We ran r2SCAN meta-GGA on GaIn<sub>2</sub>Cd<sub>3</sub>P<sub>3</sub>Se<sub>3</sub> [Cm] (-0.8% (010) biaxial strain) (remark: without LO-TO splitting) and found that its highest optical phonon frequency at Γ is 349 1/cm.